DFT results

Compound & Symmetry & Case & Method & Remark & Result & experiment \\
\hline
AlInZn$_3$Se$_6$ & #146 & - & PET-OMat-S (machine-learned potential) & - & volume 25.6 A^3/atom & - \\
Sn$_3$Pd$_2$Ni$_2$ & #38 & - & LDA & - & density of states N(E) averaged over approximately E$_F$ ± 0.2 eV 0.477 states/eV per atom & - \\
RhLuLiSb & #216 & on the lattice of LiScRhSb & HISS & - & calculated minimum direct energy gap 1.530 eV; directionally averaged hole effective mass (harmonic mean) 0.222 mₑ & - \\
V2MoSe6 & P1 & P1 order & LDA & doubtful: it includes the strain energy of another functional's geometry & total-energy difference E − E(ordered C2/m) 8.805 meV atom⁻¹ & - \\
In$_3$Ir$_4$Fe & #123 & - & LDA & - & net magnetic moment μ 0.49 Bohr magnetons per atom & - \\
MgCa$_2$O$_3$ & #71 & - & LDA & - & volume 12.0 A^3/atom & - \\
SnAg$_3$ & #194 & - & r2SCAN & - & lattice constant a 6.037 Å; c-axis length 4.784 Å; density 9.729 g cm⁻³; mean NN distance 2.949 Å; shortest Sn–neighbor distance in the first coordination shell 2.981 Å; longest Sn–neighbour distance in the first coordination sphere 3.019 Å & a = 2.98 Å (hcp); SnAg3 (Cu3Ti type (oP8), Pmmn): density 9.93 g/cm³ \\
KSbI$_4$ & #12 & -0.75% biaxial strain in the (100) plane & MACE-MPA-0+D3(BJ) (machine-learned potential) & - & volume 42.8 A^3/atom & - \\
PbZnLa & #186 & - & LDA & - & density of states N(E) averaged over approximately E$_F$ ± 0.2 eV 0.715 states/eV per atom & - \\
In$_2$Au$_3$PdCa$_2$ & #156 & +1% biaxial strain in the (0001) plane & r2SCAN & - & volume 22.0 A^3/atom & - \\
SnZrCa$_2$S$_6$ & #14 & +1.6% biaxial strain in the (001) plane & PBEsol & - & directionally averaged hole effective mass (harmonic mean) 0.529 mₑ; strain energy 4.354 meV atom⁻¹; direction-averaged in-plane stress σ$_{ip}$ (positive for tension) 2.049 GPa & - \\
triclinic WCuO$_4$ & - & - & r2SCAN & - & net magnetic moment μ 0.17 Bohr magnetons per atom & - \\